r2SCAN predicts that La2Au3Ga5 [P4mm] has a magnetization M of 0.00 μ_B/atom.
r2SCAN predicts that ScCoAs [Pnma] has a formation energy from the elements of -0.93 eV/atom.
r2SCAN+U gives Mn3Pd7O20 [P2/m] a ρ of 6.02 g/cc and a formation energy ΔE_cp relative to the most competing phases of 44 meV/atom.
r2SCANh gives Ba2PbTiO6 [Fm-3m] a theoretical minimum direct energy gap of 2.91 eV, a ρ of 7.43 g/cc and a formation energy ΔE_cp relative to the most competing phases of 3 meV/atom.
r2SCAN predicts that WRu3Ga2 [C2/m] (ISPIN = 1) has a formation energy from the elements of -0.31 eV/atom.
r2SCAN gives MnBO3 [C2/c] a volume of 9.1 Å³ per atom.
r2SCAN+rVV10 predicts that rock-salt AgCl [Fm-3m] has a ρ of 5.72 g/cc, a formation energy ΔE_cp relative to the most competing phases of -63 meV/atom and a cohesion energy of 2.91 eV/atom. When it is measured, the density is 5.56 g/cm³ (single crystal, 293 K) and the cohesive energy is 127 kcal/mol (six-coordinate structure).
HSE06 predicts that Rb2PbZnF6 [Fm-3m] has a volume of 17.8 Å³ per atom.
r2SCAN predicts that NaAl(CO3)2 [R-3c] has a magnetization M of 0.00 μ_B/atom.
PBE gives TbAuCd [P-62m] an incompressibility of 79 GPa.
r2SCAN predicts that Ag2CdO4 [P2/c] has a magnetization M of 0.00 μ_B/atom.
r2SCAN predicts that ilmenite-type CaSnO3 has a ρ of 5.14 g/cc, a formation energy ΔE_cp relative to the most competing phases of 13 meV/atom and a cohesion energy of 5.26 eV/atom. In experiments on CaSnO3 (perovskite type, Pnma), the density is 5.572 g/cm³ (X-ray cell volume).